With HSE06, we obtain for LiZnGaSi3AsSe (R-3m) a calculated min. direct gap of 0.99 eV.

Calculations on cubic gadolinium(III) oxide (#206) with Boltzmann equation in r2SCAN yield an average phonon linewidth-to-frequency ratio at room temperature from the Boltzmann transport equation with r2SCAN of 1.50 %.

With r2SCAN, harmonic, we obtain for Li18ZnNi3Mn4(CO3)8F18 (P-1) a r2SCAN wavenumber of the lowest Γ-point optical phonon (negative when imaginary) of 60 cm^-1, a r2SCAN maximum zone-center phonon frequency without the nonanalytic correction of 1525 cm^-1, a lowest wavenumber of the cell-doubling phonons calculated with r2SCAN (negative if imaginary) of 32 cm^-1, a most negative vibrational frequency with the r2SCAN meta-GGA (0 if all frequencies are real) of 0 cm^-1, an ω<sub>max</sub> (r2SCAN) of 1551 cm^-1 and an avg. phonon freq. (DFT, r2SCAN) of 459 cm^-1.

With r2SCAN+U, we obtain for orthorhombic Pd<sub>3</sub>CuO<sub>4</sub> (#58) a calculated energy gap of 0.29 eV.

Calculations on the monoclinic CoFeSi<sub>2</sub> (20-1) surface (#4) with r2SCAN yield a vacuum work function of 4.90 eV.

With ensemble Monte Carlo (on r2SCAN's valleys corrected by HSE06), we obtain for monoclinic GeSiSe<sub>3</sub> (#12) an average electron transit velocity for the first 50 nm traveled in a 100 kV/cm field of 1.65 10⁷ cm/s and a v<sub>drift</sub> (electrons, F = 100 kV/cm) of 1.41 10⁷ cm/s.

Calculations on Dy4CrMn3BeB15 (Pm) with r2SCAN yield a ΔE<sub>f</sub> of -0.64 eV/atom.

Calculations on wurtzite-derived Mg<sub>2</sub>SbN<sub>3</sub> (temperature: 300) with r2SCAN yield a LTC in the direction of easiest heat flow at room temperature from the phonon Boltzmann equation at the r2SCAN level of 47.18 W/m-K, an average LTC at room temperature excluding isotope scattering, from r2SCAN Boltzmann transport calculations of 42.57 W/m-K, a four-phonon scattering rate of heat-carrying phonons normalized to their total rate at room temperature (Boltzmann equation, r2SCAN functional) of 2.4 %, a phonon mean-free-path at a normalised accumulated thermal conductivity of 0.5 at room temperature (Peierls–Boltzmann equation, r²SCAN) of 256.3 nm, a lattice thermal conductivity along the a axis at room temperature from the Boltzmann transport equation with r2SCAN of 36.67 W/m-K and a κ<sub>ph</sub>(300 K) parallel to b from the Peierls–Boltzmann equation at the r²SCAN level of 39.34 W/m-K.